Relaxed structures from a DFT study of these cases:
- bis(ethylcyclopentadienyl)ruthenium adsorbed on a full inhibitor layer of 1,2,4-triazole (bound by triazole → C2H2N3* + ½ H2; 5.4 per nm²) on bare Cu(111)
- the reaction Ru(EtCp)2 → C14H17Ru* + H* (by C-H scission; Ru(EtCp)2 = bis(ethylcyclopentadienyl)ruthenium) at a full inhibitor layer of 1,2,4-triazole (bound by triazole → C2H2N3* + ½ H2; 5.4 per nm²) on bare Cu(111)
- the reaction [C2H2N3]* + Ru(EtCp)2 → EtCp* + [C2H2N3]Ru(EtCp)* (Ru(EtCp)2 = bis(ethylcyclopentadienyl)ruthenium) at a full inhibitor layer of 1,2,4-triazole (bound by triazole → C2H2N3* + ½ H2; 5.4 per nm²) on bare Cu(111)
- the reaction Ru(EtCp)2 → Ru(EtCp)* + EtCp* (Ru(EtCp)2 = bis(ethylcyclopentadienyl)ruthenium) at a full inhibitor layer of 1,2,4-triazole (bound by triazole → C2H2N3* + ½ H2; 5.4 per nm²) on bare Cu(111)
- bis(ethylcyclopentadienyl)ruthenium adsorbed on a full inhibitor layer of 1,2,4-triazole (bound by triazole → C2H2N3* + ½ H2; 5.4 per nm²), less one molecule per cell, on bare Cu(111)
- the reaction Ru(EtCp)2 → C14H17Ru* + H* (by C-H scission; Ru(EtCp)2 = bis(ethylcyclopentadienyl)ruthenium) at a full inhibitor layer of 1,2,4-triazole (bound by triazole → C2H2N3* + ½ H2; 5.4 per nm²), less one molecule per cell, on bare Cu(111)
- the reaction Ru(EtCp)2 → Ru(EtCp)* + EtCp* (Ru(EtCp)2 = bis(ethylcyclopentadienyl)ruthenium) at a full inhibitor layer of 1,2,4-triazole (bound by triazole → C2H2N3* + ½ H2; 5.4 per nm²), less one molecule per cell, on bare Cu(111)

They can include metastable forms and reference structures, such as a clean host or a free molecule. Learned potentials proposed many of the starting structures, and made any amorphous part.

A slab (C28Cu108H32N21Ru), relaxed in r2SCAN+rVV10 with the first 54 atoms held:
190
Lattice="13.0813 0 0 -6.5407 11.3288 0 0 0 30" pbc="T T F"
Cu 2.907 0 6
Cu 7.267 0 6
Cu 11.628 0 6
Cu 0.727 1.259 6
Cu 5.087 1.259 6
Cu 9.448 1.259 6
Cu -1.454 2.518 6
Cu 2.907 2.518 6
Cu 7.267 2.518 6
Cu 0.727 3.776 6
Cu 5.087 3.776 6
Cu 9.448 3.776 6
Cu -1.454 5.035 6
Cu 2.907 5.035 6
Cu 7.267 5.035 6
Cu -3.634 6.294 6
Cu 0.727 6.294 6
Cu 5.087 6.294 6
Cu -1.454 7.553 6
Cu 2.907 7.553 6
Cu 7.267 7.553 6
Cu -3.634 8.811 6
Cu 0.727 8.811 6
Cu 5.087 8.811 6
Cu -5.814 10.07 6
Cu -1.453 10.07 6
Cu 2.907 10.07 6
Cu 1.454 0 8.056
Cu 5.814 0 8.056
Cu 10.174 0 8.056
Cu -0.727 1.259 8.056
Cu 3.634 1.259 8.056
Cu 7.994 1.259 8.056
Cu 1.454 2.518 8.056
Cu 5.814 2.518 8.056
Cu 10.174 2.518 8.056
Cu -0.727 3.776 8.056
Cu 3.634 3.776 8.056
Cu 7.994 3.776 8.056
Cu -2.907 5.035 8.056
Cu 1.454 5.035 8.056
Cu 5.814 5.035 8.056
Cu -0.727 6.294 8.056
Cu 3.634 6.294 8.056
Cu 7.994 6.294 8.056
Cu -2.907 7.553 8.056
Cu 1.454 7.553 8.056
Cu 5.814 7.553 8.056
Cu -5.087 8.811 8.056
Cu -0.727 8.811 8.056
Cu 3.634 8.811 8.056
Cu -2.907 10.07 8.056
Cu 1.454 10.07 8.056
Cu 5.814 10.07 8.056
Cu 8.721 0.008 10.08
Cu 6.532 1.263 10.074
Cu -0.033 2.493 10.089
Cu 4.333 2.528 10.127
Cu 2.171 3.738 10.082
Cu 6.521 3.736 10.139
Cu -0.02 5.041 10.142
Cu 4.369 5.015 10.075
Cu 8.722 4.998 10.075
Cu -2.179 6.264 10.082
Cu 2.157 6.267 10.074
Cu 6.547 6.294 10.089
Cu 0.015 7.535 10.121
Cu 4.343 7.55 10.076
Cu 8.698 7.552 10.143
Cu -2.203 8.793 10.082
Cu 2.147 8.8 10.089
Cu 6.516 8.772 10.125
Cu -0.002 10.045 10.098
Cu -4.346 10.055 10.118
Cu 4.373 10.056 10.133
Cu -2.211 11.319 10.08
Cu 6.528 11.303 10.075
Cu 2.182 1.242 10.158
Cu 10.893 1.244 10.161
Cu 8.713 2.502 10.164
Cu 10.895 3.756 10.169
Cu 5.05 1.238 12.048
Cu 2.904 5.023 12.04
Cu -1.448 7.551 12.05
Cu 7.281 10.013 12.043
Cu 0.703 1.208 12.09
Cu 0.727 3.744 12.065
Cu 7.253 5.034 12.064
Cu 5.06 6.279 12.053
Cu 9.45 6.258 12.06
Cu 2.875 7.527 12.058
Cu 2.865 10.04 12.063
Cu -1.47 10.082 12.062
Cu 0.68 11.327 12.063
Cu 2.889 0.012 12.236
Cu 9.482 1.18 12.181
Cu 2.837 2.494 12.233
Cu 7.172 2.508 12.22
Cu -1.448 2.561 12.206
Cu 9.365 3.748 12.189
Cu 5.094 3.824 12.212
Cu -1.402 5.085 12.22
Cu 0.78 6.231 12.226
Cu 7.298 7.491 12.246
Cu -3.605 8.724 12.207
Cu 4.989 8.763 12.202
Cu 0.676 8.879 12.22
Cu 5.114 11.214 12.189
N 12.228 0.555 13.961
N 8.784 1.19 14.019
N 7.542 1.779 14.031
N 11.965 1.906 14.048
N 9.759 4.336 14.026
N 3.288 2.982 14.1
N 4.436 3.74 14.068
N -2.147 5.048 14.054
N 1.008 6.917 14.065
N 6.652 7.713 14.11
N 5.377 8.228 14.051
N 0.672 8.253 14.084
N -3.398 9.329 14.06
N -3.438 10.705 14.098
C 12.688 0.195 15.169
C 8.923 0.609 15.21
C 7.025 1.5 15.234
C 9.222 4.476 15.237
C -0.811 2.246 15.299
C 2.776 3.157 15.321
C 4.523 4.321 15.268
C -2.067 5.561 15.285
C 1.347 6.614 15.322
C 4.887 8.137 15.291
C -3.115 8.941 15.304
C 6.835 7.362 15.385
C 0.818 8.647 15.351
H 6.447 10.511 15.398
C -3.175 11.033 15.365
H 9.817 0.07 15.489
H 6.047 1.845 15.537
H 8.28 4.017 15.503
H 5.324 4.995 15.538
H 3.887 8.455 15.55
H 1.869 2.668 15.648
H 1.681 5.631 15.619
H -1.234 6.171 15.607
H -3.028 7.902 15.584
H 3.396 0.726 15.707
H -0.927 3.253 15.67
H 7.755 6.924 15.744
H 0.62 9.659 15.676
N 7.852 0.779 15.999
N -0.359 1.215 16.029
N 3.517 3.976 16.081
N 9.97 5.228 16.055
N -2.972 9.967 16.148
N 5.765 7.613 16.153
N 1.233 7.657 16.153
H 5.308 0.327 17.488
H 8.358 2.896 17.713
H 7.687 5.197 17.67
H -0.84 9.348 17.827
H 4.496 2.879 17.96
H 6.081 4.783 18.3
C 5.068 0.76 18.447
C 6.997 5.343 18.503
H 6.744 6.403 18.534
H 8.926 0.447 18.629
H 0.656 9.858 18.618
C 4.659 2.107 18.697
C 8.331 2.597 18.748
C -0.283 9.319 18.765
H -0.046 8.277 18.977
C 8.641 1.292 19.236
C 5.132 0.061 19.692
Ru 6.559 1.745 19.712
C 7.633 4.887 19.81
C 7.973 3.43 19.854
C -1.1 9.939 19.89
H 8.555 5.457 19.977
H -2.053 9.402 19.977
C 4.474 2.251 20.105
H 4.169 3.153 20.614
C 4.772 0.994 20.716
C 8.477 1.305 20.654
H 6.974 5.12 20.651
H -0.591 9.814 20.85
C 8.06 2.619 21.031
H 8.627 0.469 21.32
H 4.734 0.777 21.773
H 7.837 2.951 22.035

A slab (C28Cu108H32N21Ru), relaxed in r2SCAN+rVV10 with the first 54 atoms held:
190
Lattice="13.0813 0 0 -6.5407 11.3288 0 0 0 30" pbc="T T F"
Cu 2.907 0 6
Cu 7.267 0 6
Cu 11.628 0 6
Cu 0.727 1.259 6
Cu 5.087 1.259 6
Cu 9.448 1.259 6
Cu -1.454 2.518 6
Cu 2.907 2.518 6
Cu 7.267 2.518 6
Cu 0.727 3.776 6
Cu 5.087 3.776 6
Cu 9.448 3.776 6
Cu -1.454 5.035 6
Cu 2.907 5.035 6
Cu 7.267 5.035 6
Cu -3.634 6.294 6
Cu 0.727 6.294 6
Cu 5.087 6.294 6
Cu -1.454 7.553 6
Cu 2.907 7.553 6
Cu 7.267 7.553 6
Cu -3.634 8.811 6
Cu 0.727 8.811 6
Cu 5.087 8.811 6
Cu -5.814 10.07 6
Cu -1.453 10.07 6
Cu 2.907 10.07 6
Cu 1.454 0 8.056
Cu 5.814 0 8.056
Cu 10.174 0 8.056
Cu -0.727 1.259 8.056
Cu 3.634 1.259 8.056
Cu 7.994 1.259 8.056
Cu 1.454 2.518 8.056
Cu 5.814 2.518 8.056
Cu 10.174 2.518 8.056
Cu -0.727 3.776 8.056
Cu 3.634 3.776 8.056
Cu 7.994 3.776 8.056
Cu -2.907 5.035 8.056
Cu 1.454 5.035 8.056
Cu 5.814 5.035 8.056
Cu -0.727 6.294 8.056
Cu 3.634 6.294 8.056
Cu 7.994 6.294 8.056
Cu -2.907 7.553 8.056
Cu 1.454 7.553 8.056
Cu 5.814 7.553 8.056
Cu -5.087 8.811 8.056
Cu -0.727 8.811 8.056
Cu 3.634 8.811 8.056
Cu -2.907 10.07 8.056
Cu 1.454 10.07 8.056
Cu 5.814 10.07 8.056
Cu 8.723 0.002 10.079
Cu 6.534 1.268 10.072
Cu -0.03 2.485 10.101
Cu 4.33 2.529 10.125
Cu 2.166 3.737 10.073
Cu 6.521 3.734 10.146
Cu -0.018 5.043 10.131
Cu 4.373 5.011 10.077
Cu 8.722 4.998 10.078
Cu -2.179 6.268 10.077
Cu 2.175 6.275 10.071
Cu 6.548 6.29 10.081
Cu 0.014 7.543 10.109
Cu 4.325 7.548 10.118
Cu 8.701 7.553 10.137
Cu -2.205 8.798 10.083
Cu 2.16 8.781 10.113
Cu 6.512 8.765 10.114
Cu -4.342 10.057 10.114
Cu 0.001 10.051 10.09
Cu 4.377 10.052 10.134
Cu -2.211 11.327 10.073
Cu 6.535 11.302 10.068
Cu 2.171 1.24 10.173
Cu 10.895 1.248 10.153
Cu 8.714 2.503 10.171
Cu 10.893 3.762 10.163
Cu 5.055 1.248 12.044
Cu 2.907 4.991 12.022
Cu -1.442 7.564 12.048
Cu 7.288 9.989 12.025
Cu 7.223 0.017 12.054
Cu 0.702 1.179 12.133
Cu 0.725 3.758 12.063
Cu 7.258 5.026 12.066
Cu 5.077 6.259 12.055
Cu 9.459 6.259 12.056
Cu 2.883 10.041 12.061
Cu -1.475 10.095 12.055
Cu 2.908 0.001 12.232
Cu 9.498 1.178 12.178
Cu 2.827 2.488 12.223
Cu 7.186 2.511 12.231
Cu -1.468 2.592 12.193
Cu 5.096 3.811 12.234
Cu 9.371 3.76 12.205
Cu -1.382 5.109 12.211
Cu 0.776 6.261 12.171
Cu 2.891 7.478 12.182
Cu 7.302 7.478 12.218
Cu -3.608 8.721 12.213
Cu 5.005 8.769 12.222
Cu 0.65 8.92 12.19
Cu 5.122 11.221 12.169
N 12.524 0.685 13.838
N 1.692 7.165 13.886
N 8.799 1.153 14.012
N 7.564 1.76 14.036
N -1.086 1.947 14.038
N -2.097 5.042 14.043
N 0.973 8.34 14.037
N 3.263 2.95 14.09
N 4.442 3.661 14.096
N 9.812 4.325 14.05
N 6.678 7.652 14.081
N 5.422 8.213 14.071
N -3.432 9.319 14.078
N -3.359 10.694 14.092
C -0.126 0.275 15.046
C 1.787 6.648 15.128
C 8.914 0.52 15.179
C 7.032 1.44 15.221
H 6.888 10.643 15.193
C -0.939 2.19 15.333
C 2.788 3.028 15.335
C 4.584 4.113 15.344
C 9.333 4.435 15.289
C -1.96 5.532 15.277
H 2.309 5.725 15.339
C 6.855 7.192 15.32
C 4.938 8.041 15.304
C 0.698 8.435 15.332
C -3.072 8.926 15.302
C -2.956 11.016 15.325
H 3.255 11.281 15.445
H 6.057 1.785 15.53
H 3.725 0.708 15.64
H 1.866 2.551 15.637
H 8.415 3.955 15.597
H -1.111 6.132 15.577
H 7.766 6.702 15.635
H -3.045 7.887 15.595
H 3.958 8.382 15.603
H 5.415 4.732 15.652
H -1.265 3.108 15.799
H 0.142 9.262 15.752
N 7.84 0.676 15.964
N -0.346 1.177 15.998
N 1.187 7.402 16.045
N -2.966 5.177 16.088
N 5.8 7.415 16.115
N -2.771 9.949 16.11
N 3.584 3.733 16.151
H 4.828 10.315 17.082
H 7.131 9.599 17.232
H 9.705 2.382 17.546
H 2.183 10.55 17.657
H 7.359 3.057 17.986
C 4.333 9.968 17.976
C 7.357 9.758 18.289
C 2.942 10.102 18.281
H -4.682 9.475 18.44
H -0.799 2.007 18.522
C 9.43 2.751 18.541
H 9.67 3.82 18.538
H -5.831 10.825 18.496
H 7.673 1.503 18.76
C 7.937 2.561 18.768
H 6.498 7.876 18.862
C 4.989 9.33 19.079
C 6.426 8.928 19.162
C 11.696 1.806 19.407
C 10.295 2.07 19.554
C 2.732 9.553 19.581
H 7.626 2.991 19.722
Ru 4.126 11.242 19.719
C 3.986 9.082 20.069
H 1.785 9.492 20.094
H 6.744 8.978 20.207
C 12.178 1.213 20.612
H 0.114 0.914 20.81
C 9.92 1.626 20.863
H 4.157 8.603 21.021
H 8.931 1.685 21.289
C 11.076 1.096 21.512
H 11.114 0.699 22.514

A slab (C14Cu108H14N21), relaxed in r2SCAN+rVV10 with the first 54 atoms held:
157
Lattice="13.0813 0 0 -6.5407 11.3288 0 0 0 25" pbc="T T F"
Cu 2.907 0 6
Cu 7.267 0 6
Cu 11.628 0 6
Cu 0.727 1.259 6
Cu 5.087 1.259 6
Cu 9.448 1.259 6
Cu -1.454 2.518 6
Cu 2.907 2.518 6
Cu 7.267 2.518 6
Cu 0.727 3.776 6
Cu 5.087 3.776 6
Cu 9.448 3.776 6
Cu -1.454 5.035 6
Cu 2.907 5.035 6
Cu 7.267 5.035 6
Cu -3.634 6.294 6
Cu 0.727 6.294 6
Cu 5.087 6.294 6
Cu -1.454 7.553 6
Cu 2.907 7.553 6
Cu 7.267 7.553 6
Cu -3.634 8.811 6
Cu 0.727 8.811 6
Cu 5.087 8.811 6
Cu -5.814 10.07 6
Cu -1.453 10.07 6
Cu 2.907 10.07 6
Cu 1.454 0 8.056
Cu 5.814 0 8.056
Cu 10.174 0 8.056
Cu -0.727 1.259 8.056
Cu 3.634 1.259 8.056
Cu 7.994 1.259 8.056
Cu 1.454 2.518 8.056
Cu 5.814 2.518 8.056
Cu 10.174 2.518 8.056
Cu -0.727 3.776 8.056
Cu 3.634 3.776 8.056
Cu 7.994 3.776 8.056
Cu -2.907 5.035 8.056
Cu 1.454 5.035 8.056
Cu 5.814 5.035 8.056
Cu -0.727 6.294 8.056
Cu 3.634 6.294 8.056
Cu 7.994 6.294 8.056
Cu -2.907 7.553 8.056
Cu 1.454 7.553 8.056
Cu 5.814 7.553 8.056
Cu -5.087 8.811 8.056
Cu -0.727 8.811 8.056
Cu 3.634 8.811 8.056
Cu -2.907 10.07 8.056
Cu 1.454 10.07 8.056
Cu 5.814 10.07 8.056
Cu 8.722 0.002 10.082
Cu 6.533 1.266 10.072
Cu -0.029 2.484 10.102
Cu 4.33 2.529 10.123
Cu 2.166 3.737 10.073
Cu 6.522 3.733 10.143
Cu -0.017 5.043 10.133
Cu 4.372 5.013 10.076
Cu 8.723 4.997 10.077
Cu -2.18 6.268 10.078
Cu 2.175 6.275 10.071
Cu 6.548 6.29 10.082
Cu 0.014 7.543 10.109
Cu 4.325 7.548 10.118
Cu 8.7 7.549 10.141
Cu -2.203 8.797 10.081
Cu 2.16 8.782 10.111
Cu 6.513 8.765 10.114
Cu -4.343 10.055 10.113
Cu 0 10.055 10.094
Cu 4.376 10.053 10.132
Cu -2.211 11.327 10.072
Cu 6.535 11.3 10.069
Cu 2.169 1.24 10.171
Cu 10.894 1.248 10.156
Cu 8.715 2.501 10.172
Cu 10.895 3.76 10.164
Cu 5.052 1.251 12.043
Cu 2.908 4.992 12.023
Cu -1.44 7.561 12.048
Cu 7.291 9.985 12.026
Cu 7.222 0.021 12.064
Cu 0.705 1.174 12.137
Cu 0.725 3.757 12.065
Cu 7.258 5.024 12.066
Cu 5.079 6.262 12.056
Cu 9.459 6.253 12.06
Cu 2.881 10.042 12.061
Cu -1.478 10.096 12.057
Cu 2.907 0.001 12.225
Cu 9.501 1.175 12.188
Cu 2.826 2.487 12.221
Cu 7.183 2.509 12.227
Cu -1.465 2.592 12.198
Cu 5.097 3.815 12.226
Cu 9.369 3.754 12.202
Cu -1.378 5.107 12.211
Cu 0.779 6.26 12.176
Cu 2.892 7.481 12.181
Cu 7.299 7.472 12.228
Cu -3.608 8.714 12.207
Cu 5.003 8.772 12.215
Cu 0.647 8.924 12.185
Cu 5.123 11.221 12.172
N 12.546 0.68 13.831
N 1.693 7.173 13.876
N 8.794 1.153 14.018
N 7.549 1.743 14.02
N -1.064 1.945 14.032
N 9.799 4.343 14.035
N -2.099 5.045 14.037
N 0.972 8.349 14.027
N 3.264 2.961 14.083
N 4.435 3.687 14.08
N 6.671 7.676 14.085
N 5.427 8.267 14.065
N -3.394 9.316 14.06
N -3.337 10.693 14.073
C -0.119 0.264 15.045
C 1.824 6.678 15.125
C 8.931 0.597 15.224
C 7.035 1.486 15.23
H 6.883 10.628 15.2
C -0.928 2.181 15.331
C 2.788 3.051 15.328
C 4.57 4.159 15.322
C 9.315 4.453 15.273
C -1.962 5.524 15.276
H 2.354 5.761 15.339
C 4.977 8.203 15.322
C 0.733 8.465 15.327
C -3.03 8.928 15.285
C -2.939 11.02 15.307
C 6.873 7.311 15.353
H 9.828 0.07 15.519
H 6.059 1.837 15.53
H 3.728 0.713 15.625
H 1.872 2.567 15.641
H 8.389 3.986 15.576
H 5.395 4.789 15.623
H -1.107 6.11 15.586
H -2.993 7.891 15.581
H 4.013 8.592 15.617
H 7.78 6.825 15.683
H -1.258 3.095 15.8
H 0.188 9.296 15.752
N 7.864 0.785 16.009
N -0.346 1.163 15.995
N 1.247 7.445 16.043
N 3.575 3.777 16.132
N -2.978 5.178 16.078
N -2.743 9.956 16.091
N 5.847 7.621 16.154

A slab (C14Cu108H14N21), relaxed in r2SCAN+rVV10 with the first 54 atoms held:
157
Lattice="13.0813 0 0 -6.5407 11.3288 0 0 0 25" pbc="T T F"
Cu 2.907 0 6
Cu 7.267 0 6
Cu 11.628 0 6
Cu 0.727 1.259 6
Cu 5.087 1.259 6
Cu 9.448 1.259 6
Cu -1.454 2.518 6
Cu 2.907 2.518 6
Cu 7.267 2.518 6
Cu 0.727 3.776 6
Cu 5.087 3.776 6
Cu 9.448 3.776 6
Cu -1.454 5.035 6
Cu 2.907 5.035 6
Cu 7.267 5.035 6
Cu -3.634 6.294 6
Cu 0.727 6.294 6
Cu 5.087 6.294 6
Cu -1.454 7.553 6
Cu 2.907 7.553 6
Cu 7.267 7.553 6
Cu -3.634 8.811 6
Cu 0.727 8.811 6
Cu 5.087 8.811 6
Cu -5.814 10.07 6
Cu -1.453 10.07 6
Cu 2.907 10.07 6
Cu 1.454 0 8.056
Cu 5.814 0 8.056
Cu 10.174 0 8.056
Cu -0.727 1.259 8.056
Cu 3.634 1.259 8.056
Cu 7.994 1.259 8.056
Cu 1.454 2.518 8.056
Cu 5.814 2.518 8.056
Cu 10.174 2.518 8.056
Cu -0.727 3.776 8.056
Cu 3.634 3.776 8.056
Cu 7.994 3.776 8.056
Cu -2.907 5.035 8.056
Cu 1.454 5.035 8.056
Cu 5.814 5.035 8.056
Cu -0.727 6.294 8.056
Cu 3.634 6.294 8.056
Cu 7.994 6.294 8.056
Cu -2.907 7.553 8.056
Cu 1.454 7.553 8.056
Cu 5.814 7.553 8.056
Cu -5.087 8.811 8.056
Cu -0.727 8.811 8.056
Cu 3.634 8.811 8.056
Cu -2.907 10.07 8.056
Cu 1.454 10.07 8.056
Cu 5.814 10.07 8.056
Cu 4.324 0.007 10.087
Cu 6.537 1.262 10.07
Cu 10.886 1.252 10.093
Cu -0.001 2.517 10.107
Cu 4.341 2.524 10.114
Cu 8.747 2.508 10.113
Cu 2.176 3.754 10.149
Cu 6.548 3.792 10.118
Cu 8.732 4.999 10.119
Cu -2.154 6.275 10.099
Cu 2.166 6.254 10.112
Cu 6.518 6.276 10.106
Cu -0.022 7.535 10.109
Cu 4.334 7.501 10.107
Cu 8.711 7.546 10.078
Cu -2.185 8.802 10.09
Cu 2.162 8.776 10.068
Cu 6.532 8.792 10.122
Cu 4.341 10.039 10.052
Cu -4.392 10.075 10.104
Cu -0.009 10.065 10.052
Cu 2.18 11.326 10.084
Cu 6.536 11.304 10.098
Cu 2.162 1.251 10.167
Cu -2.176 3.769 10.183
Cu -0.002 5.022 10.164
Cu 4.359 5.013 10.154
Cu -3.595 6.316 12.039
Cu 5.008 11.221 12.048
Cu 0.654 1.169 12.141
Cu 5.132 1.235 12.09
Cu 11.597 2.414 12.138
Cu 7.284 2.485 12.062
Cu 7.309 7.537 12.117
Cu 2.835 7.587 12.133
Cu -3.641 8.82 12.077
Cu 5.002 8.789 12.091
Cu 0.701 8.883 12.078
Cu 2.87 10.017 12.097
Cu -1.421 10.111 12.076
Cu 0.703 11.31 12.095
Cu 9.418 1.132 12.168
Cu 2.881 2.441 12.215
Cu 0.747 3.814 12.182
Cu 5.194 3.771 12.167
Cu -1.471 5.003 12.229
Cu 2.951 4.977 12.167
Cu 7.332 5.051 12.173
Cu 5.011 6.341 12.202
Cu 0.682 6.379 12.155
Cu -1.478 7.672 12.185
Cu 7.145 9.995 12.218
Cu -3.583 11.291 12.171
Cu 9.437 3.774 12.263
N -0.336 1.999 13.801
N 7.121 6.232 13.832
N 1.612 6.556 13.905
N 9.181 1.679 14.013
N 3.62 2.546 14.05
N 4.867 3.128 13.982
N 0.39 3.16 14.022
N 2.553 5.552 14.009
N 5.773 6.472 14.044
N -1.719 7.081 14.032
N -3.941 10.544 13.954
N 9.18 3.05 14.124
N -1.667 5.706 14.073
N -5.256 10.138 14.065
C -0.632 1.521 15.027
C 7.726 6.52 15.003
H 8.796 6.448 15.138
C 1.484 7.061 15.141
H 11.877 0.616 15.165
C 8.917 1.205 15.231
C 5.368 3.065 15.219
C -3.452 10.516 15.198
C 3.465 2.192 15.327
C 0.469 3.278 15.339
C 2.906 5.527 15.289
C 5.685 6.882 15.306
C -1.852 7.478 15.3
H 8.855 0.146 15.437
C 8.915 3.289 15.414
C -1.767 5.387 15.365
H 0.809 7.872 15.366
C -5.447 9.907 15.363
H -2.437 10.812 15.422
H 6.346 3.446 15.472
H -1.928 8.515 15.582
H 2.571 1.717 15.7
H -1.757 4.37 15.72
H 3.633 4.837 15.685
H 0.968 4.099 15.829
H 8.845 4.282 15.828
H 4.751 7.165 15.767
H 6.694 9.566 15.764
N 6.872 6.91 15.938
N -0.153 2.28 16.001
N 2.265 6.448 16.028
N 8.752 2.174 16.134
N 4.525 2.496 16.086
N -4.352 10.132 16.101
N -1.886 6.457 16.16

A slab (C28Cu108H32N21Ru), relaxed in r2SCAN+rVV10 with the first 54 atoms held:
190
Lattice="13.0813 0 0 -6.5407 11.3288 0 0 0 30" pbc="T T F"
Cu 2.907 0 6
Cu 7.267 0 6
Cu 11.628 0 6
Cu 0.727 1.259 6
Cu 5.087 1.259 6
Cu 9.448 1.259 6
Cu -1.454 2.518 6
Cu 2.907 2.518 6
Cu 7.267 2.518 6
Cu 0.727 3.776 6
Cu 5.087 3.776 6
Cu 9.448 3.776 6
Cu -1.454 5.035 6
Cu 2.907 5.035 6
Cu 7.267 5.035 6
Cu -3.634 6.294 6
Cu 0.727 6.294 6
Cu 5.087 6.294 6
Cu -1.454 7.553 6
Cu 2.907 7.553 6
Cu 7.267 7.553 6
Cu -3.634 8.811 6
Cu 0.727 8.811 6
Cu 5.087 8.811 6
Cu -5.814 10.07 6
Cu -1.453 10.07 6
Cu 2.907 10.07 6
Cu 1.454 0 8.056
Cu 5.814 0 8.056
Cu 10.174 0 8.056
Cu -0.727 1.259 8.056
Cu 3.634 1.259 8.056
Cu 7.994 1.259 8.056
Cu 1.454 2.518 8.056
Cu 5.814 2.518 8.056
Cu 10.174 2.518 8.056
Cu -0.727 3.776 8.056
Cu 3.634 3.776 8.056
Cu 7.994 3.776 8.056
Cu -2.907 5.035 8.056
Cu 1.454 5.035 8.056
Cu 5.814 5.035 8.056
Cu -0.727 6.294 8.056
Cu 3.634 6.294 8.056
Cu 7.994 6.294 8.056
Cu -2.907 7.553 8.056
Cu 1.454 7.553 8.056
Cu 5.814 7.553 8.056
Cu -5.087 8.811 8.056
Cu -0.727 8.811 8.056
Cu 3.634 8.811 8.056
Cu -2.907 10.07 8.056
Cu 1.454 10.07 8.056
Cu 5.814 10.07 8.056
Cu 2.163 8.791 10.046
Cu 4.334 0.004 10.084
Cu 10.903 1.231 10.066
Cu 6.549 1.269 10.129
Cu 0.036 2.5 10.098
Cu 4.346 2.525 10.116
Cu 8.697 2.499 10.095
Cu -2.167 3.766 10.096
Cu 8.71 5.014 10.102
Cu 2.153 6.247 10.104
Cu -2.159 6.265 10.105
Cu 6.513 6.254 10.103
Cu -0.025 7.529 10.105
Cu 4.356 7.517 10.09
Cu 8.713 7.533 10.064
Cu -2.182 8.8 10.085
Cu 6.534 8.809 10.106
Cu -4.385 10.082 10.106
Cu -0.005 10.079 10.065
Cu 4.35 10.054 10.064
Cu 2.172 11.325 10.085
Cu 6.537 11.3 10.147
Cu 2.175 1.25 10.163
Cu 2.181 3.767 10.195
Cu 6.541 3.765 10.169
Cu -0.006 5.007 10.173
Cu 4.338 5.029 10.173
Cu 11.641 2.446 12.025
Cu 2.864 7.574 12.026
Cu -3.658 8.789 12.043
Cu 5.121 1.22 12.089
Cu 9.478 1.222 12.086
Cu 9.456 3.726 12.074
Cu -3.633 6.296 12.067
Cu 0.641 6.363 12.15
Cu 7.273 7.537 12.056
Cu 0.701 8.845 12.065
Cu 5.031 8.82 12.086
Cu 2.875 10.021 12.08
Cu -1.411 10.086 12.078
Cu 0.676 1.131 12.17
Cu 2.894 2.452 12.209
Cu 0.702 3.777 12.224
Cu 5.123 3.814 12.163
Cu -1.505 4.936 12.223
Cu 7.352 5.034 12.194
Cu 5.043 6.376 12.203
Cu -1.505 7.631 12.171
Cu -3.559 11.286 12.17
Cu 0.753 11.296 12.173
Cu 5.019 11.251 12.195
Cu 7.218 2.493 12.274
Cu 2.9 5.065 12.27
Cu 7.197 9.961 12.264
N 9.275 2.067 13.878
N -2.072 6.949 13.931
N 0.42 1.722 14.017
N 4.688 3.412 14.013
N 7.048 5.814 13.994
N 1.214 6.382 14.011
N 5.805 6.406 14.041
N -3.862 10.672 14.009
N 3.584 2.595 14.062
N 0.495 3.092 14.082
N -1.884 5.592 14.08
N 2.393 5.68 14.13
N -5.006 9.91 14.069
N 7.97 2.407 14.217
H 3.152 8.248 14.332
Ru 3.128 11.179 14.283
C 3.044 9.136 14.937
H 0.835 9.566 14.885
H 11.089 2.142 15.018
C 10.011 2.203 15.019
C -2.37 7.415 15.148
C 7.553 5.927 15.227
C 0.899 6.792 15.239
C -3.358 10.674 15.243
C 0.228 1.306 15.268
C 5.056 3.596 15.275
C 5.657 6.816 15.3
H -2.571 8.455 15.335
C -5.097 9.51 15.344
C 1.818 9.808 15.258
C 3.376 2.357 15.358
C 0.364 3.396 15.373
C -2.077 5.356 15.379
C 2.684 5.716 15.434
H 0.118 0.264 15.521
C 8.039 2.723 15.508
H 8.526 5.552 15.501
H 0.019 7.375 15.455
H -2.433 11.173 15.494
H 5.864 4.248 15.551
H 5.141 9.566 15.588
C 4.092 9.814 15.633
H 2.56 1.76 15.723
H 0.408 4.404 15.749
H 4.763 7.3 15.655
H 7.208 8.853 15.703
H -2.016 4.377 15.821
H 3.536 5.221 15.86
N 9.264 2.631 16.041
N 0.186 2.315 16.146
N 4.277 2.949 16.149
H 7.178 2.985 16.094
N -2.374 6.461 16.079
N 6.713 6.533 16.074
N -4.104 9.978 16.109
N 1.786 6.398 16.157
C 2.118 10.844 16.187
C 3.519 10.835 16.459
H 7.936 0.189 16.624
H 11.431 1.045 17.098
H -1.424 9.342 17.078
C 10.765 0.289 17.519
C -0.738 9.897 17.701
H 4.856 0.546 17.896
H 5.854 10.216 17.899
H 10.014 0.838 18.09
C -0.883 11.188 18.132
H 0.831 8.335 18.174
H 7.894 2.606 18.323
H 6.119 2.725 18.291
C 0.46 9.34 18.326
C 5.033 10.698 18.436
C 6.994 2.643 18.94
H 4.407 9.914 18.864
C 6.735 0.136 19.063
C 1.007 10.308 19.148
H 5.473 11.275 19.25
H 7.044 3.541 19.556
C 6.901 1.392 19.826
H 1.885 10.209 19.77
H 7.778 1.32 20.473
H 6.031 1.51 20.488
